Simulation summary

[PET-OMat-S (machine-learned potential)] orthorhombic Ir6TiHf3 (Amm2): mean atomic volume = 16.8 Å³ per atom
[DFT (PBEsol)] Na2ScSbTe4 (P2/m): mean atomic volume = 29.6 Å³ per atom
[HSE06 hybrid DFT] monoclinic Ag3P11 (Cm), at 3 GPa: calculated band gap = 1.41 eV
[DFT (PBEsol)] trigonal In3As2Sb (P-3m1): mean atomic volume = 24.2 Å³ per atom
[DFT-LDA] CClN (Pmmn): calculated lowest direct bandgap = 6.152 eV
[r2SCAN meta-GGA] Nb6MoPd (I4/mmm), -1% biaxial strain in the (110) plane: mean atomic volume = 17.1 Å³ per atom
[vdW-DF3-opt2] tetragonal HgLiRbSe2 (I-4m2): electron effective mass = 0.11 mₑ
[PET-MAD-S 1.6+D3(BJ) (machine-learned potential)] monoclinic HfGeN2O (Cc), -1% biaxial strain in the (001) plane: elastic strain energy = 1.521 meV/atom, average in-plane stress (σ_xx + σ_yy)/2 (tensile > 0) = -1.453 GPa
[DFT (PBEsol)] Mo4Rh8Co3Ni (Cm), +1% biaxial strain in the (010) plane: mean atomic volume = 13.2 Å³ per atom
[DFT (PBEsol)] orthorhombic GaMnSi (Pnma): formation energy per atom = -0.29 eV/atom
[vdW-DF3-opt2] tetragonal BiBa2H (P4/nmm): elastic stiffness coefficient c13 = 11.63 GPa, elastic stiffness coefficient c33 = 77.81 GPa, elastic stiffness coefficient c44 = 14.83 GPa, Poisson's ratio from the Hill-averaged bulk and shear moduli = 0.227, polycrystalline P-wave velocity = 3.057 km/s, polycrystalline transverse sound velocity = 1.817 km/s
[rVV10] C6H11NSe5 (P1): formation energy per atom = 0.06 eV/atom
[DFT (PBEsol)] trigonal Ga3B3As4Sb2 (P3m1), -2.4% biaxial strain in the (0001) plane: elastic strain energy = 10.90 meV/atom, average in-plane stress (σ_xx + σ_yy)/2 (tensile > 0) = -3.799 GPa
[OFR2] Heusler AlCo2Zr, on the lattice of ZrCo2Ga: calculated band gap = 0.00 eV
[r2SCAN meta-GGA] CdGa4As4Se (R3m), +1% uniaxial strain along [11-20]: elastic strain energy = 0.672 meV/atom, uniaxial tensile stress (negative in compression) = 0.989 GPa
[HSE06 hybrid DFT] triclinic SnBa4Ge3O12 (P1), +1% biaxial strain in the (001) plane: lattice constant a = 4.552 Å, unit-cell edge length b = 5.937 Å, lattice constant c = 13.08 Å, mass per unit volume = 5.064 g/cc, nearest-neighbor distance averaged over all atoms = 1.950 Å, smallest first-neighbour distance of germanium = 1.718 Å
[DD-RSH-CAM] orthorhombic Sc2S2Se (Immm), +1.5% shear strain between [001] and [100]: calculated lowest direct bandgap = 2.840 eV
[r2SCAN meta-GGA] tetragonal SnCdTe2 (P4/mmm), on the lattice of PbSnTe2: nearest-neighbor distance averaged over all atoms = 3.226 Å, Cd-site bond length averaged over the 6 nearest neighbours = 3.229 Å
[rVV10] tetragonal Al6MoNb (P4/mmm), -1.5% uniaxial strain along [001]: mean atomic volume = 15.5 Å³ per atom
[DFT (PBEsol)] monoclinic cesium diuranate (Cs2U2O7) (C2/m), +2.25% biaxial strain in the (001) plane (remark: without LO-TO splitting): highest optical phonon frequency at Γ = 774 1/cm
[PET-OMAD-S (machine-learned potential)] monoclinic lithium hydrogen selenide (LiHSe) (Cc): mean atomic volume = 17.4 Å³ per atom
[r2SCAN meta-GGA] B2 strontium sulfide, at 1.5 GPa: calculated lowest direct bandgap = 2.393 eV; vs expt.: SrS (phase not stated) at ambient pressure: smallest direct gap 4.83 eV (2 K, at X)
[TPSS] orthorhombic InB3N4 (Amm2), +1.5% biaxial strain in the (010) plane: mean atomic volume = 10.1 Å³ per atom
[r2SCAN meta-GGA] tetragonal BiCd4Ag4 (I4/mmm): mean atomic volume = 20.4 Å³ per atom